Calculated properties

When Cl⁻ production by DEA to gas-phase HfCl4(OH2) with HfCl3(OH2) as the neutral fragment is calculated with CCSD(T)//ωB97X-D3(BJ) (remark: not checked against measurements), the 0 K thermochemical limit for the reaction is 1.60 eV. We ran r2SCAN with semicore states on an O atom (bonded to 3 In and 1 Zn at 1.93 to 2.20 Å) in a-In-Zn-O (cation ratio In:Zn = 2:1) (pristine structure from quench run 3) (remark: such values missed their lab check; a learned potential made the glass) and found that its ¹⁷O quadrupolar coupling constant C_Q is -2.83 MHz. We ran LAK ΔSCF on r2SCAN geometries on a Ga atom (neighbours O at 1.82, 1.90, 1.91 and 2.31 Å; H at 1.64 Å; nearest metal In at 3.02 Å; 1.64 Å from the defect) at an O vacancy holding two H (charge 0; as two H on metals; the missing O was bonded to 1 In, 1 Ga and 1 Zn; nearest metals Ga at 1.7 Å, Zn at 2.0 Å, In at 2.6 Å, Zn at 3.0 Å and In at 3.6 Å) in amorphous InGaZnO4 of low density (5.24 g/cm³) (remark: not checked against measurements; a learned potential made the glass; includes a lasting rearrangement of the glass) and found that its core-electron binding energy shift ΔCEBE of Ga 2p from the Ga mean in the defect-free film is 0.30 eV. When thermal ALD of ZrSi2 on Si-terminated ZrSi2(021) (axes c < a < b) from Zr(CH3)2Cp2, then SiH4, then H2 (doses: 10 Pa for 2 s then 100 Pa for 10 s then 100 Pa for 10 s, with 5 s purges) is calculated with a mean-field microkinetic model on RPBE//rev-vdW-DF2 (worse than guessing on published processes) (remark: this model missed its lab check; the model has no sink for the precursor's carbon, so any that stays limits growth; no growth of ZrSi2; that may be false, as this functional puts deposition too far uphill), the net Si GPC at 100 °C is 0.00 atoms/nm², the net Zr GPC at 100 °C is 0.00 atoms/nm², the net Si GPC at 200 °C is 0.00 atoms/nm², the net Zr GPC at 200 °C is 0.00 atoms/nm², the net Si GPC at 300 °C is 0.0059 atoms/nm² and the net Zr GPC at 300 °C is 0.00 atoms/nm². When a scandium atom occupying an aluminum lattice site in Al3Nb (I4/mmm) (lowest-energy inequivalent site) is calculated with DFT-r2SCAN (remark: not checked against measurements), the dissolution energy of Sc with elemental bulk Sc and Al as reference states is 0.64 eV. We ran r2SCAN+rVV10 on W on Hf's site near the interface of amorphous HfO2 on monolayer WS2 (2.2 Å into the amorphous HfO2 from interface 1, at a site bonded to 7 O) (remark: one site in one model; the defect moves or rebonds away from this site; not converged with the cell's size; its depth differs with its charge; the same calculation in HSE06 missed its lab check) and found that its effective electron correlation energy, U_eff, of the defect in charge state +1 is 0.36 eV and its effective electron correlation energy, U_eff, of the defect in charge state 0 is -0.24 eV. When anatase TiO2 with 2 In for Ti and 1 Mo for Ti in 16 formula units (lowest arrangement found, stress-free, space group C2, the ideal anatase cell's axes a ≤ b, single domain at 0 K and fixed strain) is calculated with r2SCAN+rVV10 with PBEsol's Born charges and ε∞ (remark: this method missed its lab check; functionals disagree on whether it's polar; seems to include a switch that may be irreversible; the cell is polar, so this may be a frozen ferroelectric's response), the large-signal εr (E ∥ b, ±1 MV/cm) is 77.1, the polarization change ΔP along b under a field of 1 MV/cm applied in the stiffer sense is 4.66 μC/cm², the stored energy density at 1 MV/cm along the b axis for the stiffer field polarity is 2.25 J/cm³, the induced polarization ΔP at E = 1 MV/cm in the more polarizable sense of b is 8.82 μC/cm² and the energy stored per unit volume in a 1 MV/cm field along the softer of the ±b directions is 2.39 J/cm³. When an H that isn't a hydroxyl's at an O vacancy holding one H (charge 0; with one electron trapped on metals) in amorphous multicomponent oxide with In, Ga and Zn cations in a mole ratio of 1:2:1 is calculated with HSE06 on r2SCAN geometries (remark: not checked against measurements; a learned potential made the glass; such forms are almost never the stable ones; some sites may ionize in a larger cell; some sites have a separate and much higher structure than the next lower charge's), the ¹H Fermi-contact hyperfine coupling, mean of the 3 sites with 1 bonded In and 1 bonded Zn is 40 MHz. We ran LAK with a full core hole on r2SCAN geometries on an O atom (of a hydroxyl; neighbours Ga at 1.92 Å (which has 5 O), Zn at 2.00 Å (4 O), In at 2.35 Å (6 O); H at 1.008 Å; 1.01 Å from the defect) at interstitial H (charge +1; as a hydroxyl; nearest metals Zn at 2.4 Å, Ga at 2.4 Å, Zn at 2.6 Å, In at 2.7 Å and Ga at 2.8 Å) in amorphous In-Ga-Zn oxide (In:Ga:Zn = 1:1:4) (remark: such values missed their lab check; a learned potential made the glass; includes a lasting rearrangement of the glass) and found that its E_onset(with defect) − E_onset(without defect) for the same atom's O K-edge absorption is 2.02 eV and its O K-edge absorption centroid shift relative to the same atom without the defect is 0.94 eV. When a Zr atom (in C4H13N2OZr; bonded to O and 2 N, and to 2 O of the surface) of the adsorbed product of the step O-Zr(NMe2)3* + H2O → O-Zr(NMe2)2(OH)* + HNMe2 (earlier: Zr(NMe2)4 binds at O-H and loses NMe2 as HNMe2) on (-111)-oriented monoclinic HfO2 after surface hydroxylation (2.3 × 10¹⁴ terminal and 2.3 × 10¹⁴ bridging OH groups/cm²) (θ = 0.76 nm⁻²) is calculated with r2SCAN ΔSCF on r2SCAN+rVV10 geometries (remark: not checked against measurements; the product may have lower forms; less sure for a transition metal in a compound), the core-level Zr 3d5/2 binding-energy shift relative to Zr bonded to 4 N in gaseous Zr(NMe2)4 is 0.97 eV, the initial-state part of the Zr 3d5/2 shift (relative to Zr bonded to 4 N in gaseous Zr(NMe2)4) is 1.58 eV and the final-state (screening) part of the Zr 3d5/2 shift (relative to Zr bonded to 4 N in gaseous Zr(NMe2)4) is -0.61 eV. When an O atom (bonded to 2 Ga and 2 Zn; to 2 Ga and 1 Zn without the defect; 2.74 Å from the defect) at interstitial H (charge -1; as a hydroxyl; nearest metals Ga at 2.3 Å, Zn at 2.4 Å, Ga at 2.6 Å, Ga at 3.1 Å and Zn at 3.2 Å) in a-Ga-Zn-O (cation ratio Ga:Zn = 5:1) is calculated with DFT-r2SCAN (remark: not checked against measurements; a learned potential made the glass; metals trap two of the electrons; without the cell's charged background, about 0.2 eV higher per unit of positive charge; with the core hole its sign may differ), the initial-state oxygen 1s core-electron binding energy minus its mean value in the film without defects is 0.00 eV and the defect-induced initial-state shift in the O 1s binding energy of the same atom is 0.16 eV. We ran RPBE + harmonic transition-state theory on rescaled r2SCAN geometries and vibrations on B_i diffusion in MoN (Pnma) (B on the N site with that atom kicked out in the ground state, along the fastest diffusion direction, [001]) (remark: not checked against measurements; most of the impurity would be trapped at vacancies, so a measured diffusivity would be lower) and found that its base-10 logarithm of the diffusivity D (m²/s) at 100 °C is -23.9, its base-10 logarithm of the diffusivity D (m²/s) at 400 °C is -16.0, its base-10 logarithm of the diffusivity D (m²/s) at 800 °C is -12.3, its Arrhenius activation energy Ea of diffusion at 400 °C is 1.31 eV and its log10 D0 (D0 in m²/s, T = 400 °C) is -6.2. When a single H₂O (molecular or dissociated into 2 OH) in a-InGaO (In:Ga = 1:5) (Fermi energy at the CB minimum, versus gaseous H2O) is calculated with HSE06 (relaxed in HSE06) (remark: a learned potential made the glass; not checked against measurements, and a related check on crystals missed; without dispersion), the formation-energy standard deviation over sites beside voids, charge 0, dissociated as 2 OH is 0.29 eV and the std. dev. of E_form over void-side sites for the whole molecule at q = 0 is 0.22 eV. When a shorted capacitor of tetragonal (P4mm) PbZr0.5Ti0.5O3 (001) between Rh(001) electrodes (17 cation planes thick, ending in PbO, ordered alloy, fcc Rh strained to fit the film, single domain, planes counted from the interface that the polarization points away from) is calculated with r2SCAN+rVV10 (remark: not checked against measurements; the electrode is strained by up to 6.0%; an interface reacted), the out-of-plane polar shift between the cation and anion sublattices at cation layer 1 is 0.91 Å, the out-of-plane polar shift between the cation and anion sublattices at cation layer 2 is 0.40 Å, the out-of-plane polar shift between the cation and anion sublattices at cation layer 3 is 0.47 Å, the out-of-plane polar shift between the cation and anion sublattices at cation layer 4 is 0.36 Å, the out-of-plane polar shift between the cation and anion sublattices at cation layer 5 is 0.49 Å and the out-of-plane polar shift between the cation and anion sublattices at cation layer 6 is 0.36 Å. We ran rev-vdW-DF2//r2SCAN+rVV10 on the removal of one surface atom as SiCl4(g) on non-crystalline Si2N2O with surface densities of 1.7 NH2, 3.4 OH and 3.4 NH per nm², after adsorbing 5.1 HCl per nm² (A = 1.18 nm² per surface cell) (remark: not checked against measurements; a rebuilt layer, which a real surface needn't reach; an upper bound; one patch of a glass that a learned potential made; the starting surface has a lower form) and found that its ΔE_rem (minimum over sites found, any ligands supplied by the surface) is 7.42 eV. When H_i diffusion in TaTiN2 (I41/amd) (quantum tunneling not included, direction of highest diffusivity, lying in the (001) plane) is calculated with RPBE + harmonic transition-state theory on rescaled r2SCAN geometries and vibrations (remark: not checked against measurements; the real crystal is probably full of vacancies, unlike this ideal one; most of the impurity would be trapped at vacancies, so a measured diffusivity would be lower), the base-10 logarithm of the diffusivity D (m²/s) at 100 °C is -15.1, the base-10 logarithm of the diffusivity D (m²/s) at 400 °C is -11.2, the base-10 logarithm of the diffusivity D (m²/s) at 800 °C is -9.4, the Arrhenius activation energy Ea of diffusion at 400 °C is 0.65 eV and the log10 D0 (D0 in m²/s, T = 400 °C) is -6.4. When a cobalt atom occupying a germanium lattice site in Ge4Se3S (P-1) (ordered alloy, Wyckoff position 2i with 1 S and 2 Se neighbors at an average distance of 2.53 Å) is calculated with r2SCAN+rVV10 (remark: this charge state isn't settled), the cobalt Bader net charge at a total defect charge of -3 is 0.38 e. We ran DFT-HSE06 on the scandium-vacancy pair (Sc_Ga–V_N) in wurtzite GaN (charge +2, spin 1/2, about Cs symmetry, nucleus: Ga with 4 N at 1.92 to 1.98 Å, 6.35 Å from the atom with the most spin, mean of 2 alike) (remark: rough, as it's sensitive to the k-mesh; the isotropic part lacks core polarization) and found that its smallest-magnitude principal value of the ⁶⁹Ga hyperfine tensor is 18.0 MHz, its ⁶⁹Ga A-tensor eigenvalue of intermediate magnitude is 18.4 MHz and its largest-magnitude principal value of the ⁶⁹Ga hyperfine tensor is 22.4 MHz. When a surface In atom (bonded to 5 O, and to Cl of the adsorbate; 0.9 Å below the adsorbate-free surface's top heavy atom; one of 2 alike) beside reacted Cl2 (split into Cl (on O) and Cl (on In)) on C-type (bixbyite) In2O3(111) without adsorbates (θ = 0.56 nm⁻²) is calculated with PBEsol ΔSCF on r2SCAN+rVV10 geometries (remark: its lab check passed, but had no case like this; other products may be lower), the In 3d5/2 binding energy shift relative to the substrate peak is 0.21 eV. When S-doped Ge (Fd-3m, 3.12 at.% substitutional S, 1.4×10²¹ cm⁻³) (periodic dopants in charge state q = 0, undoped lattice parameters from r2SCAN, w/o SOC, CB edge taken as Ec(L)) is calculated with TASK on r2SCAN geometries (remark: not checked against measurements; its carriers are neither clearly free nor bound; the conduction band edge is ill-defined), the conduction band edge shift ΔEc on doping (lowest split level) is -0.853 eV, the unfolding weight of the lowest-energy CBM sublevel is 20 %, the doping-induced shift of the second-lowest level of the split conduction band edge is -0.092 eV and the unfolding weight of the second CBM sublevel in order of increasing energy is 71 %. When a polar tetragonal (P4mm) PbZr0.5Ti0.5O3(001) slab between the (001) faces of two short-circuited chromium electrodes (17 cation planes thick, ending in (Zr,Ti)O2, ordered alloy, bcc Cr strained to fit the film, abrupt single-domain model) is calculated with PBEsol with a finer k-mesh on r2SCAN+rVV10 geometries (remark: the same calculation in HSE06 missed its lab check; carriers spilled into the film in r2SCAN+rVV10, so barriers and fields reflect a pinned band edge, not the interface), the φBn at the interface where P points from the electrode into the film is 0.49 eV, the electron Schottky barrier height with polarization pointing toward the interface is -0.03 eV, the depth of the valence-band maximum below the electrode Fermi level (P away from the interface) is 1.92 eV and the p-type SBH (polarization into the interface) is 2.44 eV. We ran RPBE//rev-vdW-DF2 on H loss from W(CH3)6* to give W(CH2)(CH3)5* and H* on the Si-terminated (112) facet of tetragonal-phase WSi2 already carrying 18.5 W adatoms per nm² (lateral cell area: 1.24 nm²) (remark: the layer is metastable; only an estimate, as no saddle converged; further bonds break past the saddle) and found that its transition-state energy referenced to the vapor-phase reactant is -2.38 eV. When the aqueous oxidation of the Si-Si bond of Si(SiH3)F2-SiH3 (a cluster model of silicon) by HO2⁻ (6 further explicit waters, etchant at 1 mol/L, multistep oxidation) is calculated with PBE0-D3(BJ)/SMD//B3LYP-D4 (remark: this method missed its lab check; the change with temperature is unreliable; another of the molecules may react from a side branch more easily), the log10 of the Eyring rate constant per bond (s⁻¹) at 80 °C and 1 M etchant is 8.0. We ran CCSD(T)//ωB97X-D3(BJ) on the gas-phase dissociative ionization e⁻ + Hnacnac → CH3NHC(CH2)CHC(CH3)NCH3 + H⁺ + 2 e⁻ (parent molecule: N,N'-dimethyl-2,4-pentanediimine (enamine)) and found that its 0 K thermochemical limit for the reaction is 17.34 eV.